Simulation summary

Calculations on gaseous HfCp(NMe2) (name: (cyclopentadienyl)(dimethylamido)hafnium) with ωB97M-V//ωB97X-D3(BJ) (remark: spin-contaminated) yield an Eel(S = 1) − Eel(S = 0) of 0.31 eV.

Calculations on gaseous Zn(EtCp)⁺ (singlet, cation of: (ethylcyclopentadienyl)zinc) with ωB97M-V//ωB97X-D3(BJ) yield an Eel(S = 1) − Eel(S = 0) of 0.47 eV.

Calculations on gaseous W(NtBu)(NMe2)⁺ (singlet, cation of: (tert-butylimido)(dimethylamido)tungsten) with PBE0-D3(BJ)//ωB97X-D3(BJ) (remark: a ground state's spin is unsure) yield an Eel(S = 1) − Eel(S = 0) of -0.01 eV.

With ωB97M-V//ωB97X-D3(BJ), we obtain for gaseous Zr(MeCp)2(OMe)⁻ (singlet, anion of: methoxobis(methylcyclopentadienyl)zirconium) (remark: more diffuse functions might bind the anion more) an Eel(S = 1) − Eel(S = 0) of 0.34 eV.

With ωB97M-V//ωB97X-D3(BJ), we obtain for gaseous Ir(N2)⁻ (singlet, anion of: (dinitrogen)iridium) (remark: a ground state's spin is unsure) an Eel(S = 1) − Eel(S = 0) of 0.06 eV.

Calculations on gaseous TiHCl2⁺ (singlet, cation of: dichlorohydridotitanium) with PBE0-D3(BJ)//ωB97X-D3(BJ) (remark: a ground state's spin is unsure) yield an Eel(S = 1) − Eel(S = 0) of 0.22 eV.

Calculations on gaseous Co(CO)2⁻ (singlet, anion of: dicarbonylcobalt) with ωB97M-V//ωB97X-D3(BJ) (remark: a ground state's spin is unsure; spin-contaminated) yield an Eel(S = 1) − Eel(S = 0) of 0.16 eV.

With r2SCAN-D4//ωB97X-D3(BJ), we obtain for gaseous MoCl4(NEtMe)⁺ (singlet, cation of: tetrachloro(ethylmethylamido)molybdenum) (remark: the ion is at best metastable) an Eel(S = 1) − Eel(S = 0) of 0.55 eV.

Calculations on gaseous Rh(NH2)2⁺ (singlet, cation of: diamidorhodium) with B2GP-PLYP-D3(BJ)//ωB97X-D3(BJ) (remark: a ground state's spin is unsure) yield an Eel(S = 1) − Eel(S = 0) of -0.15 eV and an electronic energy of the quintet relative to the singlet of 0.30 eV.

With r2SCAN-D4//ωB97X-D3(BJ), we obtain for gaseous Ru(NH2)3⁺ (singlet, cation of: triamidoruthenium) (remark: a ground state's spin is unsure) an Eel(S = 1) − Eel(S = 0) of -0.05 eV.

With PBE0-D3(BJ)//ωB97X-D3(BJ), we obtain for gaseous La(SH) (name: (sulfanyl)lanthanum) an Eel(S = 1) − Eel(S = 0) of 0.03 eV.

Calculations on gaseous HfMe2 (name: dimethylhafnium) with r2SCAN-D4//ωB97X-D3(BJ) (remark: the spin-orbit correction may lower a closed shell slightly too much) yield an Eel(S = 1) − Eel(S = 0) of 0.26 eV.